K3Sc3Se2STe3 (space group Cm) by optB88-vdW (remark: doubtful) -> electron band mass 0.65 m_0
YNiGe (space group P63/mmc), on the lattice of YNiSi by DFT-r2SCAN -> magnetic moment 0.00 μ_B/atom
Hf2NbInC (space group P4/mmm) by DFT-HSE06 -> enthalpy of formation -0.46 eV atom⁻¹
Cd2Zn3SSe4 (space group R3m) by DFT-r2SCAN -> lattice constant a 4.092 angstrom, unit cell dimension c 50.50 angstrom, D_calc 5.231 g/cc, mean distance to the closest neighbouring atom 2.454 angstrom
Ta2AlC MAX phase (space group P63/mmc) by DFT-PBEsol -> volume per atom 14.1 A^3/atom
Be2Hg2ZnS5 (space group I-4m2), -3.6% uniaxial strain along [110], other dimensions held by PET-MAD-S 1.6 (machine-learned potential) -> energy difference ΔE with respect to the unstrained lattice 8.082 meV atom⁻¹, σ_uniaxial (tensile > 0) -3.733 GPa
Sn2As2STe4 (space group P-3m1), on the lattice of Sn2Sb2STe4 by DFT-HSE06 -> theoretical band gap Eg 0.51 eV
Ca4Ni (space group Pm-3m) by DFT-r2SCAN -> lattice constant a 5.579 angstrom, D_calc 2.095 g/cc, mean distance to the closest neighbouring atom 3.020 angstrom
antimony phosphate (SbPO4) (space group Cmcm) by DFT-PBEsol -> εs 35.7
Al6P2AsSb3 (space group P3m1), +1.5% biaxial strain in the (11-20) plane by vdW-DF3-opt2 -> volume per atom 25.9 A^3/atom
orthorhombic copper germanate, +1% biaxial strain in the (001) plane, other dimensions held by MACE-MPA-0+D3(BJ) (machine-learned potential) (remark: not the ground state) -> frequency of the lowest Γ-point optical mode (negative values denote imaginary frequencies) 50.11 1/cm
RbYSe2 (space group R3m) by DFT-HSE06 -> theoretical band gap Eg 2.96 eV
ZrAs2O6F2 (space group P-3m1) by HSE06+D3 -> theoretical band gap Eg 5.87 eV
Sn2S2SeTe (space group P3m1) by r2SCAN+rVV10 -> frequency of the lowest Γ-point optical mode (negative values denote imaginary frequencies) 22.82 1/cm
Mn4CP (space group I422) by DFT-PBEsol -> c13 245.4 GPa, c33 364.4 GPa, c44 108.5 GPa, maximum local spin moment 0.695 Bohr magnetons, Poisson's ratio νH in the Hill approximation 0.367, polycrystalline longitudinal elastic wave velocity vl 7.306 km s⁻¹
Nb4Mn (space group I4/m) by DFT-HSE06 -> enthalpy of formation 0.30 eV atom⁻¹
Pd2In3 (space group P-3m1), -0.8% biaxial strain in the (0001) plane by DFT-PBEsol -> DOS within ~0.2 eV of EF 0.288 states/eV per atom
NbVAu8 (space group Cmmm) by DFT (LDA) -> DOS within ~0.2 eV of EF 0.583 states/eV per atom, maximum local spin moment 0.000 Bohr magnetons
Si3P4 (space group Fd-3m) by r2SCAN+rVV10 (remark: doubtful) -> DOS within ~0.4 eV of EF 0.315 states/eV per atom
MnCu2Al Heusler alloy by DFT-PBEsol -> enthalpy of formation -0.11 eV atom⁻¹
calcium tungstate (CaWO4) (space group I41/a) by r2SCAN+D3(BJ) -> average high-frequency dielectric constant 3.642, n∞ (orientational average) 1.908, optical birefringence (extraordinary minus ordinary) 0.013 [lab value: electronic permittivity = 3.4 (in the basal plane), refractive index = 1.918 (scheelite, at 589 nm), size of the birefringence = 0.016 (scheelite, single crystal, at 589 nm)]
LiNbO3-type ZnGeO3 (space group R3c), +5.4% shear strain between [1-100] and [11-20] by N12 -> theoretical band gap Eg 2.02 eV
quicklime (CaO) (space group F-43m) by rigid-ion Morse (force field) -> total energy with respect to the NaCl-type structure 323.8 meV atom⁻¹
HgZn2Te3 (space group P3m1), +2.4% shear strain between [1-100] and [11-20] by DD-PBE0 -> theoretical smallest valence-to-conduction band gap at the same k-point 0.710 eV